Computed values

Zr2CS MAX phase, substitutional nitrogen impurity at the sulfur site, dopant: N, 12.5% by DFT-r2SCAN (remark: doubtful: the average over energy may be far from the value at the Fermi level itself, and can even change the other way) => electronic DOS in a window of about ±0.4 eV centered on the Fermi energy 0.210 states/eV per atom
PtNiCuAl3 [R3m] by rev-vdW-DF2 => electronic DOS in a window of about ±0.4 eV centered on the Fermi energy 0.506 states/eV per atom
TiMoS2Se2 [P3m1] by r2SCAN+rVV10 => electronic DOS in a window of about ±0.4 eV centered on the Fermi energy 0.265 states/eV per atom
In2Al2AsSb3 [R3m] by vdW-DF-C09 => electronic DOS in a window of about ±0.4 eV centered on the Fermi energy 0.040 states/eV per atom
Al2GeI2, sheet by DFT-PBE => electronic DOS in a window of about ±0.4 eV centered on the Fermi energy 0.238 states/eV per atom
WC-type NbN [P-6m2], C substituting for N, under -0.5% of biaxial strain in the (0001) plane, 3.7% C by DFT-PBE => electronic DOS in a window of about ±0.4 eV centered on the Fermi energy 0.164 states/eV per atom
CsCl-type SrCd by DFT (LDA) => electronic DOS in a window of about ±0.4 eV centered on the Fermi energy 0.665 states/eV per atom
Zr3Ti2C5 [C2/m] by DFT-PBE => electronic DOS in a window of about ±0.4 eV centered on the Fermi energy 0.166 states/eV per atom
InBSb2 [P-4m2], substitutional zinc impurity at the indium site, dopant: Zn, 25% by DFT-PBEsol => electronic DOS in a window of about ±0.4 eV centered on the Fermi energy 0.221 states/eV per atom
Ti2N [Fddd] by DFT-PBE => electronic DOS in a window of about ±0.4 eV centered on the Fermi energy 0.473 states/eV per atom
TiNbO4 [Cm] by DFT (LDA) (remark: doubtful) => electronic DOS in a window of about ±0.4 eV centered on the Fermi energy 0.363 states/eV per atom
TaWS4, sheet by DFT-PBE => electronic DOS in a window of about ±0.4 eV centered on the Fermi energy 0.406 states/eV per atom, mean 2D Young's modulus 119.8 N/m
CuIrO3 [R-3c] by DFT (LDA) => electronic DOS in a window of about ±0.4 eV centered on the Fermi energy 0.747 states/eV per atom
WMo2Pt6 [C2/m] by DFT-PBEsol => electronic DOS in a window of about ±0.4 eV centered on the Fermi energy 0.553 states/eV per atom
Nb5C2N3 [Cm] by r2SCAN+D3(BJ) => electronic DOS in a window of about ±0.4 eV centered on the Fermi energy 0.423 states/eV per atom
W2NbS4Se2 [Cm] by PBE+D3(BJ) => electronic DOS in a window of about ±0.4 eV centered on the Fermi energy 0.308 states/eV per atom